harmonic transition-state theory on optB88-vdW//rev-vdW-DF2 gives *SiHI3 → *SiHI2 + *I on TaSi2(10-12) (Si-terminated) (remark: the same calculation in rev-vdW-DF2 missed its lab check on barriers) a lg(k_fwd/s⁻¹) at 200 °C of 9.9, a lg(k_fwd/s⁻¹) at 300 °C of 10.4, a lg(k_fwd/s⁻¹) at 400 °C of 10.7 and a log10 of the reactive uptake coefficient per gas-surface collision at T = 300 °C of -0.5.